We ran MACE-MPA-0 (machine-learned potential) on Ruddlesden–Popper O<sub>7</sub>Sr<sub>3</sub>Ti<sub>2</sub> ((001) plane strained biaxially by +0.8%) and found that its E(ε) − E(0) is 1.379 meV atom⁻¹ and its average in-plane stress (tensile positive) is 2.039 GPa.

When AgAlCd<sub>2</sub>Te<sub>4</sub> (I-42m) ((001) plane strained biaxially by -1.5%) is calculated with TM, the E(ε) − E(0) is 1.815 meV atom⁻¹ and the average in-plane stress (tensile positive) is -0.571 GPa.

We ran r²SCAN on O<sub>2</sub>Sc<sub>2</sub>Se (P-3m1) (-3% uniaxial deformation along [0001]) and found that its E(ε) − E(0) is 8.225 meV atom⁻¹ and its applied uniaxial stress (σ > 0 for tension) is -5.981 GPa.

We ran r²SCAN on cobalt diarsenide (CoAs<sub>2</sub>) (P2<sub>1</sub>/c) (-0.5% uniaxial deformation along [010]) and found that its E(ε) − E(0) is 0.402 meV atom⁻¹ and its applied uniaxial stress (σ > 0 for tension) is -1.680 GPa.

We ran r²SCAN on Cu<sub>2</sub>S<sub>3</sub>SeSiSr (P1) ((001) plane strained biaxially by -0.8%) and found that its E(ε) − E(0) is 1.129 meV atom⁻¹ and its average in-plane stress (tensile positive) is -1.052 GPa.

We ran PET-OMAD-S (machine-learned potential) on AuGeLu (P6<sub>3</sub>mc) (+1% uniaxial deformation along [1-100]) and found that its E(ε) − E(0) is 0.605 meV atom⁻¹ and its applied uniaxial stress (σ > 0 for tension) is 0.984 GPa.

When chalcopyrite zinc germanium phosphide ((110) plane strained biaxially by -1%) is calculated with DFT-LDA, the E(ε) − E(0) is 2.320 meV atom⁻¹ and the average in-plane stress (tensile positive) is -1.965 GPa.

When silicon phosphide (SiP) (R-3m) ((0001) plane strained biaxially by -1%) is calculated with r2SCAN+D3(BJ), the E(ε) − E(0) is 2.838 meV atom⁻¹ and the average in-plane stress (tensile positive) is -2.251 GPa.

We ran HSE on OSSb (I4/mmm) (-1% uniaxial deformation along [110]) and found that its E(ε) − E(0) is 1.132 meV atom⁻¹ and its applied uniaxial stress (σ > 0 for tension) is -2.101 GPa.

When B<sub>2</sub>BaMgO<sub>5</sub> (C2) ((100) plane strained biaxially by +1%) is calculated with SevenNet-0+D3(BJ) (machine-learned potential), the E(ε) − E(0) is 0.828 meV atom⁻¹ and the average in-plane stress (tensile positive) is 0.997 GPa.

When AgAl<sub>3</sub>As<sub>2</sub>Te<sub>2</sub> (P-4m2) ((100) plane strained biaxially by +0.8%) is calculated with PET-OMAD-S (machine-learned potential), the E(ε) − E(0) is 1.081 meV atom⁻¹ and the average in-plane stress (tensile positive) is 0.823 GPa.

When HfSiO4 (I41/amd) (+3% biaxial strain in the (001) plane) is calculated with r²SCAN, the E(ε) − E(0) is 22.88 meV atom⁻¹ and the average in-plane stress (tensile positive) is 10.56 GPa.

We ran GGA-PBEsol on KNa2Sb (Fm-3m) (-0.8% biaxial strain in the (001) plane) and found that its E(ε) − E(0) is 0.525 meV atom⁻¹ and its average in-plane stress (tensile positive) is -0.287 GPa.

When BaCa<sub>4</sub>Cd (P4/mmm) ((001) plane strained biaxially by -3%) is calculated with r2SCAN+D3(BJ)+SOC (remark: doubtful), the E(ε) − E(0) is 5.460 meV atom⁻¹.

We ran SevenNet-l3i5 (machine-learned potential) on zinc metagermanate (ZnGeO<sub>3</sub>) (Amm2) (+1% uniaxial deformation along [010]) and found that its E(ε) − E(0) is 0.852 meV atom⁻¹ and its applied uniaxial stress (σ > 0 for tension) is 1.850 GPa.

When Ag<sub>2</sub>BeS<sub>4</sub>Ti (I-42m) (-1% uniaxial deformation along [100]) is calculated with r²SCAN, the E(ε) − E(0) is 0.239 meV atom⁻¹ and the applied uniaxial stress (σ > 0 for tension) is -0.370 GPa.

We ran rVV10 on alpha-germanium monosulfide (uniaxial strain ∥ [001]: +1.6%, transverse dimensions constant) and found that its E(ε) − E(0) is 0.650 meV atom⁻¹ and its applied uniaxial stress (σ > 0 for tension) is 0.574 GPa.

When IrIn6 (P4/mmm) (-2% biaxial strain in the (001) plane) is calculated with r²SCAN (remark: doubtful), the E(ε) − E(0) is 3.799 meV atom⁻¹.

When rock-salt titanium nitride (Fm-3m) ((111) plane strained biaxially by -2.4%) is calculated with MACE-MPA-0 (machine-learned potential), the E(ε) − E(0) is 16.36 meV atom⁻¹ and the average in-plane stress (tensile positive) is -11.90 GPa.

We ran r2SCAN+rVV10+SOC on CdHg<sub>2</sub>Te<sub>4</sub>Zn (P-4m2) (ε<sub>biax</sub> = +2% in the (110) plane, all other strains zero) and found that its E(ε) − E(0) is 7.538 meV atom⁻¹ and its average in-plane stress (tensile positive) is 1.748 GPa.

When MgSe<sub>2</sub>Sr (R-3m) ((0001) plane strained biaxially by +1%) is calculated with DFT-LDA, the E(ε) − E(0) is 1.467 meV atom⁻¹ and the average in-plane stress (tensile positive) is 1.007 GPa.

When GeSi7 (P-43m) (+1.2% uniaxial strain along [111]) is calculated with Tersoff (force field), the E(ε) − E(0) is 1.511 meV atom⁻¹ and the applied uniaxial stress (σ > 0 for tension) is 1.983 GPa.

When wurtzite gallium phosphide ((11-20) plane strained biaxially by -1.5%) is calculated with r²SCAN, the E(ε) − E(0) is 5.893 meV atom⁻¹ and the average in-plane stress (tensile positive) is -2.999 GPa.

When cubic BaF2 (Fm-3m) (+1.6% biaxial strain in the (110) plane, other dimensions held) is calculated with GGA-PBEsol, the E(ε) − E(0) is 4.094 meV atom⁻¹ and the average in-plane stress (tensile positive) is 2.068 GPa.

When AgCs<sub>2</sub>Se<sub>4</sub>Ta (Fddd) (-1% uniaxial deformation along [010]) is calculated with optPBE-vdW, the E(ε) − E(0) is 0.208 meV atom⁻¹ and the applied uniaxial stress (σ > 0 for tension) is -0.163 GPa.

When ringwoodite (magnesium orthosilicate) ((001) plane strained biaxially by -3.6%) is calculated with r2SCAN+D3(BJ), the E(ε) − E(0) is 32.95 meV atom⁻¹ and the average in-plane stress (tensile positive) is -16.94 GPa.

We ran r2SCAN+D3(BJ) on 1T-tin diselenide (sheared by +4.5% between the [11-20] and [1-100] axes) and found that its E(ε) − E(0) is 6.794 meV atom⁻¹ and its shearing stress (τ) is 1.840 GPa.

When FH<sub>4</sub>K<sub>5</sub> (R-3m) (sheared by +1.2% between the [0001] and [11-20] axes) is calculated with GGA-PBEsol, the E(ε) − E(0) is 0.128 meV atom⁻¹ and the shearing stress (τ) is 0.162 GPa.

We ran PET-OMat-S+D3(BJ) (machine-learned potential) on GaInSe<sub>2</sub> (P3m1) (sheared by +1.5% between the [11-20] and [0001] axes) and found that its E(ε) − E(0) is 0.176 meV atom⁻¹ and its shearing stress (τ) is 0.142 GPa.

When PdRuF6 (R-3) (-0.5% biaxial strain in the (0001) plane) is calculated with SevenNet-0 (machine-learned potential), the E(ε) − E(0) is 0.040 meV atom⁻¹ and the average in-plane stress (tensile positive) is -0.092 GPa.

When Cl<sub>2</sub>CuK (R-3m) ((0001) plane strained biaxially by -1%) is calculated with GGA-PBEsol, the E(ε) − E(0) is 0.353 meV atom⁻¹ and the average in-plane stress (tensile positive) is -0.100 GPa.

When beta-MoSi2 (P6222) (-1.2% biaxial strain in the (10-10) plane) is calculated with r²SCAN, the E(ε) − E(0) is 6.471 meV atom⁻¹ and the average in-plane stress (tensile positive) is -6.621 GPa.